DFT results

## ZrCoC in P-62m
HSEsol results
average DOS within approximately ±0.4 eV of the Fermi level: 0.213 states/eV per atom
spin polarization near the Fermi level: 21.36 %
largest atomic spin magnetic moment: 1.628 μ_B

## Ba3Ti4O9 in R-3m, #166, Na_{Ba} defect (12-fold site), substituted fraction x = 1/6
LDA results
average DOS within approximately ±0.4 eV of the Fermi level: 0.523 states/eV per atom
cell spin magnetic moment: 0.012 μ_B
largest atomic spin magnetic moment: 0.002 μ_B

## SrAcFeO4 in I4mm, Zn substituting for Fe, 1 in 5
r2SCAN results
average DOS within approximately ±0.4 eV of the Fermi level: 0.052 states/eV per atom
spin polarization near the Fermi level: 57.23 %
cell spin magnetic moment: 19 μ_B
largest atomic spin magnetic moment: 3.768 μ_B

## NpNi2Si2 in I4/mmm, neutral C interstitial, 40-atom cell
HSE06 results
average DOS within approximately ±0.4 eV of the Fermi level: 0.322 states/eV per atom
spin polarization near the Fermi level: -14.97 %
cell spin magnetic moment: 10.63 μ_B

## BaMg4Ge3 in P4/mmm, #123, neutral V_{Mg} defect, 32-atom host supercell
r2SCAN+SOC results
average DOS within approximately ±0.4 eV of the Fermi level: 0.216 states/eV per atom

## Ca2Ni4AlSi3 in C222, Pb substituting for Si (4-fold site), 1 in 9
HSE06 results
remark: doubtful: the cells may differ in a second way, such as a distortion that only some of them made, so their differences needn't come from the stated change
average DOS within approximately ±0.4 eV of the Fermi level: 0.429 states/eV per atom

## gray antimony (Sb), Au_{Sb} defect, doped with 3.12% gold
r2SCAN results
average DOS within approximately ±0.4 eV of the Fermi level: 0.270 states/eV per atom

## La2Ir4AlSn3 in P-4m2, neutral H interstitial, 30-atom cell
HSE12 results
average DOS within approximately ±0.4 eV of the Fermi level: 0.425 states/eV per atom

## HfSnSe2Te2 in P3m1, #156, Sb_{Te} defect (next to 3 Hf), substituted fraction x = 1/8
vdW-DF3-opt2 results
average DOS within approximately ±0.4 eV of the Fermi level: 0.368 states/eV per atom

## NbFeNiGa in I-4m2, #119, Pt_{Fe} defect, substituted fraction x = 1/8
r2SCAN results
average DOS within approximately ±0.4 eV of the Fermi level: 0.695 states/eV per atom

## Co4Ni2Cu in P3m1
r2SCAN results
average DOS within approximately ±0.4 eV of the Fermi level: 0.827 states/eV per atom
spin polarization near the Fermi level: -67.35 %
largest atomic spin magnetic moment: 1.929 μ_B

## SrZr2Pt2 in I4/mmm, neutral Sr vacancy, 25-atom cell
r2SCAN results
average DOS within approximately ±0.4 eV of the Fermi level: 0.573 states/eV per atom